Simulation summary

Formula & Case & Theory & Remark & Result \\
\hline
mono-H-terminated Si(100)-(2×1) (one H bonded to each dimer atom) & etch step H2O2(g) → H2O (near the surface, with no covalent bond to it) + O (on its neighbour Si and a further Si), with the surface's Si-Si parted (the first reaction of H2O2 near the Si-Si back bond of (*Ge)(*Si)(*SiH)SiH; Ge in place of one of the site's Si neighbours), simulation cell with a 1.18 nm² cross-section parallel to the surface & rev-vdW-DF2//r2SCAN+rVV10 & not checked against measurements & energy of adsorption before the reaction step (negative if bound) -0.26 eV; product energy with respect to the separated reactants -4.64 eV \\
F-terminated α-quartz SiO2(0001) (9.7 F/nm²) & etch step (*O)SiF3 + COF2(g) → *OCOF + SiF4(g) (COF2 breaking the last Si-O back bond; once the site has reacted with 1 HF), computational cell spanning 1.44 nm² in the surface plane & HSE06-D3(BJ)//r2SCAN+rVV10 & not checked against measurements & energy change on adsorption of the intact reactant (negative if bound) -0.22 eV; ΔE_rxn with reactants and products at infinite separation -0.19 eV; energy of the adsorbed products relative to the separated reactants -0.42 eV; desorption energy E_des of the volatile product 0.23 eV \\